DFT results

Crystal	System	Method	Remark	Result
chlorinated alpha-Al2O3 (0001) with 5.1 terminal Cl per nm² plus 5.1 bridging OH per nm²	surface O atom (bonded to 3 Al, and to Al of the adsorbate; 2.7 Å below the adsorbate-free surface's top heavy atom) beside the adsorbed product of the step O-H* + AlMe2(OiPr) → O-AlMe(OiPr)* + CH4, surface coverage 0.73 nm⁻²	HSE06 ΔSCF on r2SCAN+rVV10 geometries	its lab check passed, but had no case like this; the product may have lower forms	O 1s binding energy (referenced to the vacuum level of the adsorbate-free surface, calibrated to one measured line) 538.17 eV; oxygen 1s core-electron binding energy shift (ΔCEBE) from the same level in the substrate 0.09 eV
clean wurtzite ZnO(10-10)	surface O atom (bonded to 3 Zn, and to Hf of the adsorbate; 0.2 Å below the adsorbate-free surface's top heavy atom; one of 2 alike) beside intact adsorbed HfCl4, surface coverage 0.75 nm⁻²	r2SCAN ΔSCF on r2SCAN+rVV10 geometries	its lab check passed, but had no case like this	O 1s binding energy (referenced to the vacuum level of the adsorbate-free surface, calibrated to one measured line) 535.83 eV; oxygen 1s core-electron binding energy shift (ΔCEBE) from the same level in the substrate 0.37 eV; initial-state contribution to the substrate-referenced oxygen 1s binding-energy shift 0.28 eV; core-hole screening contribution to the O 1s BE shift relative to the substrate signal 0.09 eV
(101) face of alpha-cristobalite SiO2 carrying 4.9 hydroxyls per square nanometre as single silanols	O atom (in C8H24GeO2SbSi2; bonded to C and Ge; accepting an H bond from O; one of 2 alike) of the adsorbed product of the step O-Ge(OMe)3* + Sb(SiMe3)3 → O-Ge(OMe)2(Sb(SiMe3)2)* + SiMe3(OMe) (earlier: Ge(OMe)4 binds at O-H and loses OMe as MeOH), surface coverage 0.61 nm⁻²	PBEsol ΔSCF on r2SCAN+rVV10 geometries	its lab check passed, but had no case like this; the product may have lower forms; less sure, as electrons probably drifted into a level that the hole pulls down	O 1s binding energy (referenced to the vacuum level of the adsorbate-free surface, calibrated to one measured line) 537.71 eV; oxygen 1s core-electron binding energy shift (ΔCEBE) from the same level in the substrate -0.23 eV
bare Ge(100), with buckled dimers (p(2×2))	O atom (bonded to 2 Ge of the surface) of adsorbed atomic O, coverage 0.78 per nm²	r2SCAN ΔSCF on r2SCAN+rVV10 geometries	a bond of the surface opens	O 1s binding energy (referenced to the vacuum level of the adsorbate-free surface, calibrated to one measured line) 534.75 eV